According to DFT (r2SCAN), substitutional Ag on the Al site (Ag_Al) in α-Al2O3 (remark: the spin is unsure) has a number of unpaired electrons in the +2 charge state of 0.0, a number of unpaired electrons in the +1 charge state of 1, a number of unpaired electrons in the 0 charge state of 2, a number of unpaired electrons in the -1 charge state of 1, a number of unpaired electrons in the -2 charge state of 0.0 and a μ_Ag in the PAW sphere at defect charge state q = +1 of 0.33 μB.
At the ωB97M-V/SMD//B3LYP-D4 with no outer waters level, [TiO(OH)4]2- + C3H4O4 = [TiO(C3H2O4)(OH)2]2- + 2 H2O (aqueous) (ligand, in any protonation state: malonate) (remark: not checked against measurements, and ωB97M-V/SMD's mean absolute error on binding constants is 8.1 log units) shows a base-10 logarithm of the equilibrium constant at 25 °C of 20.5 and a standard Gibbs free energy of reaction at 25 °C of -117.1 kJ mol⁻¹.
At the LAK on r2SCAN geometries level, an O atom (bonded to 1 Ga and 3 Zn; 3.13 Å from the defect) at interstitial H (charge -1; as a hydroxyl; nearest metals Ga at 2.4 Å, Zn at 2.5 Å, Zn at 2.5 Å, In at 2.5 Å and Zn at 2.6 Å) in amorphous InGaZnO_x (In/Ga/Zn molar ratio 2/1/3) (remark: such values missed their lab check; a learned potential made the glass; it may ionize in a larger cell; metals trap two of the electrons, and in HSE06 such forms are almost never as stable as charge +1; includes a lasting rearrangement of the glass) shows a ¹⁷O quadrupolar coupling constant C_Q of -1.73 MHz.
According to harmonic transition-state theory on optB88-vdW//rev-vdW-DF2, the reaction MoCl5* → MoCl4* + Cl* on Si-terminated Mo5Si3(110) (remark: the same calculation in rev-vdW-DF2 missed its lab check on barriers; a bond is so stretched that an adsorbate may be little more than its pieces; it probably has a faster way to split) has a base-10 logarithm of the per-site reverse rate constant in s⁻¹ at 300 °C and unit coverages of 1.2.